First-principles data

tetragonal PrMo2Si2C (space group P4/mmm), -1.5% biaxial strain in the (001) plane
functional: GGA-PBEsol
density of electronic states g(E) within roughly 0.2 eV on either side of the Fermi level: 0.516 states/eV per atom
strain energy: 10.47 meV/atom
mean in-plane stress σ∥ (positive = tensile): -7.129 GPa

cubic intermetallic UAuCu4 (space group F-43m), +1.6% uniaxial strain along [001]
functional: GGA-PBEsol
remark: not the ground state; doubtful: a reported test of magnetic order or of stability may not show what is said of it
magnetization M: 0.2 μB per atom

cubic strontium bismuth tantalum oxide Sr2BiTaO6 (space group Fm-3m)
functional: WC
directional harmonic mean hole mass ⟨1/mh*⟩⁻¹: 0.350 m₀

monoclinic CH7N7O4 (space group Pc)
functional: r2SCAN+D3(BJ)
calculated E_gap: 2.6 eV

orthorhombic aluminum niobium oxide AlNbO4 (space group P21212)
functional: GGA-PBEsol
formation energy per atom: -2.9 eV atom⁻¹

rhombohedral ordered In0.5Ga0.5P0.5Sb0.5 (space group R3m), +1.5% uniaxial strain along [11-20]
functional: r²SCAN
mean strain normal to the load axis: -0.359 %

monoclinic ordered Cs2Cd0.5Zn0.5Si (space group C2/m)
functional: GGA-PBEsol
formation energy per atom: 0.0 eV atom⁻¹

orthorhombic intermetallic Pd5Zn3 (space group Cmmm), +3% biaxial strain in the (010) plane
functional: r²SCAN
V/N: 15 Å3/atom

Cd2HgS2Se (space group Imm2)
functional: PBE0@PBE
calculated lowest direct band-gap energy E_dir: 1.819 eV

tetragonal SbSiSe (space group P4/nmm)
functional: r2SCAN+rVV10
V/N: 22 Å3/atom

orthorhombic ordered In0.8Al0.2P0.6Sb0.4 (space group Imm2)
functional: r2SCAN50
calculated lowest direct band-gap energy E_dir: 2.941 eV

rhombohedral lithium copper bromide Li4CuBr5 (space group R3m)
functional: PET-MAD-S 1.6 (machine-learned potential)
remark: without LO-TO splitting
highest phonon wavenumber at q = 0 (without LO–TO splitting): 370 cm^-1

CrSbO4 (space group Cmmm)
functional: HSE12s
highest spin magnetic moment among all atomic sites: 2.896 Bohr magnetons

NiO2 (space group P42/mnm)
functional: rVV10+SOC
remark: doubtful: it includes the strain energy of another functional's geometry
E − E(P-3m1): 79.72 meV/atom

cubic lead manganese tungsten oxide Pb2MnWO6 (space group Fm-3m)
functional: BLYP
magnetization M: 0.5 μB per atom

rhombohedral sodium rhodium bromide NaRhBr6 (space group R-3)
functional: r²SCAN
remark: doubtful: the cells may be in different spin or electronic states, so their differences needn't come from the stated change
density of electronic states g(E) within roughly 0.2 eV on either side of the Fermi level: 0.922 states/eV per atom

trigonal BaMoAsO6 (space group P312)
functional: GGA-PBEsol
calculated E_gap: 0.0 eV

orthorhombic intermetallic FeCo6Ni2 (space group Immm)
functional: GGA-PBEsol
remark: doubtful: two programs disagree under PBEsol
magnetization M: 1.5 μB per atom

trigonal Sn6SSeTe4 (space group P-3m1)
functional: GGA-PBEsol
formation energy per atom: -0.3 eV atom⁻¹

hexagonal U3O8, started as P-62m
functional: HSE
remark: doubtful: it includes the strain energy of another functional's geometry
formation energy per atom: -3.4 eV atom⁻¹
measured: U3O8 (Amm2): formation enthalpy -854.4 kcal/mol, or -3.368 eV/atom (298 K, combustion calorimetry)

hexagonal WRe2S4Se2 (space group P-6m2)
functional: r2SCAN+D3(BJ)
density of electronic states g(E) within roughly 0.2 eV on either side of the Fermi level: 0.442 states/eV per atom

orthorhombic intermetallic FeSn2 (space group Fddd), spins ferromagnetic
functional: DFT-LDA
magnetization M: 0.5 μB per atom

hexagonal cobalt aluminum germanide CoAl6Ge2 (space group P-6), -4.5% uniaxial strain along [11-20]
functional: HSE
density of electronic states g(E) within roughly 0.2 eV on either side of the Fermi level: 0.268 states/eV per atom

In7GaN5As3 (space group P3m1)
functional: GGA-PBEsol
formation energy per atom: 0.0 eV atom⁻¹

MgLa3O (space group Pm-3m), +2% uniaxial strain along [001]
functional: MACE-MPA-0 (machine-learned potential)
V/N: 27 Å3/atom

monoclinic gallium antimonide GaSb (space group P2/m)
functional: GGA-PBEsol
formation energy per atom: 0.1 eV atom⁻¹
measured: GaSb (F-43m): formation enthalpy -41.8 kJ/mol (298 K)

NbW2Ge2Si4 (space group Fmm2)
functional: r²SCAN
V/N: 14 Å3/atom

wolframite-type InTaO4
functional: HSE
calculated E_gap: 5.3 eV

Au, -1.2% uniaxial strain along [110]
functional: r2SCAN+D3(BJ)
remark: doubtful: the k-mesh, or the interpolation on it, may be too coarse
strain energy: -0.093 meV/atom
stress along the uniaxial loading direction (positive for tension): -0.732 GPa

Ba3Bi2O7 (space group I4/mmm), +3% biaxial strain in the (001) plane
functional: MACE-MPA-0 (machine-learned potential)
strain energy: 17.28 meV/atom
mean in-plane stress σ∥ (positive = tensile): 4.776 GPa

orthorhombic iron nickel boride FeNi2B (space group Pnma), +1% biaxial strain in the (001) plane
functional: GGA-PBEsol
V/N: 9 Å3/atom

orthorhombic intermetallic Hg3Ag (space group Pmm2)
functional: GGA-PBEsol
formation energy per atom: 0.0 eV atom⁻¹